Calculations on Ta (space group Im-3m) with r2SCAN, from the optical spectrum yield a Drude plasma frequency of 8.85 eV. When Ta (Im-3m) is measured, the plasma energy is 6.2 eV. With DFT (r2SCAN), we obtain for rhombohedral Hf3TiN4 (space group R-3m) a total magnetic moment per atom of 0.0 μ_B/atom.